Computed values

Calculations on CdNiSe4Sn [I-4] (lattice parameters set to CdZnSnSe4 values) with GGA-PBEsol yield a DOS near EF (about ±0.2 eV) of 0.634 states/eV per atom, a spin polarization around the Fermi energy of -63.21 % and a maximum local spin moment of 1.028 μB.

Calculations on BaSn2Te4Tl2 [C2/m] (uniaxial [010] strain of -1.5%) with DFT-LDA yield a computed band gap Eg of 0.30 eV.

With BEEF-vdW, we obtain for ordered MgS0.5Se0.5 [R-3m] ((0001) in-plane biaxial strain of -2%) an atomic volume of 18.9 Å³/atom.

Calculations on SrRuTeO6 [P312] (at 10 GPa) with r²SCAN yield a magnetization M of 0.22 μB per atom.

Calculations on MoO6Y2 [I-42m] with r²SCAN yield an electron band mass of 2.88 m₀.

Calculations on ordered AuTe0.5S0.5 [Cmc21] with OFR2 (remark: doubtful: it relaxed to a cell whose proportions differ from the given one's by over 8%) yield a computed band gap Eg of 0.00 eV.

Calculations on ordered Ga0.75Al0.25As0.5Sb0.5 [R3m] (uniaxial [1-100] strain of -2%) with GAM yield an atomic volume of 27.7 Å³/atom.

Calculations on ordered K0.5Rb0.5NaCdTe2 [C222] with GGA-PBEsol yield a formation enthalpy of -0.75 eV atom⁻¹.

Calculations on Ba4NP [P2/m] with GGA-PBEsol yield a lowest zone-center optical phonon frequency (negative if imaginary) of 35.79 cm⁻¹.

Calculations on AsCa2PS6 [R3] ((0001) in-plane biaxial strain of -1%) with r2SCAN+D3(BJ) (remark: without LO-TO splitting) yield an ω_max(Γ) of 577 cm⁻¹.

Calculations on TiTaW2Mo4 [P4/mmm] with EAM (force field) yield a VRH shear modulus G of 108.7 GPa, a Young's modulus E in the Hill approximation of 285.1 GPa, an elastic stiffness coefficient c11 of 401.7 GPa, an elastic stiffness coefficient c12 of 172.0 GPa, an elastic stiffness coefficient c13 of 185.1 GPa and an elastic stiffness coefficient c33 of 385.3 GPa.

With MACE-MPA-0 (machine-learned potential), we obtain for SSn6Te5 [C2/m] (remark: without LO-TO splitting) an ω_max(Γ) of 164 cm⁻¹.

With GGA-PBEsol, we obtain for BrClILi3 [Cc] ((100) in-plane biaxial strain of -1.5%) (remark: without LO-TO splitting) an ω_max(Γ) of 379 cm⁻¹.

With HSE, we obtain for CaO2 [Immm] (-2.25% biaxial strain in the (100) plane, other dimensions held) a computed band gap Eg of 4.12 eV.

Calculations on RuRh3Au4 [C222] with r²SCAN yield a longitudinal sound velocity vl (polycrystalline) of 4.249 km s⁻¹, a polycrystalline shear wave velocity of 1.874 km s⁻¹ and a θD from the mean sound velocity of 252.6 K.

With TASK, we obtain for Mg6O7Zn [I4/mmm] an electron band mass of 0.55 m₀.